Simulation summary

| formula | space group | system | theory | result |
|---|---|---|---|---|
| WMoGe2Si2 | Amm2 | biaxial ε∥ = -0.5%, (001) plane | GGA-PBE | a-axis lattice constant 4.618 Å; b lattice parameter 4.623 Å; lattice parameter c 8.092 Å; calculated density 9.249 g/cc; mean nearest-neighbour distance 2.644 Å; min. Mo–1NN distance 2.642 Å |
| Ca-Eu-Hg compound CaEuHg | Pnma | - | PBE+U | a-axis lattice constant 8.121 Å; b lattice parameter 5.140 Å; lattice parameter c 9.898 Å |
| Ni-Cu compound Ni3Cu5 | Cm | - | GGA-PBEsol | a-axis lattice constant 7.876 Å; b lattice parameter 3.538 Å; lattice parameter c 7.049 Å; calculated density 9.331 g/cc; mean nearest-neighbour distance 2.467 Å; cell angle beta (conventional cell) 116.5 degrees |
| hafnium zirconium titanium silicide HfZr2TiSi4 | Pm | - | r²SCAN | a-axis lattice constant 6.861 Å; b lattice parameter 3.747 Å; lattice parameter c 10.44 Å; calculated density 6.449 g/cc; mean nearest-neighbour distance 2.557 Å; cell angle beta (conventional cell) 90.09 degrees |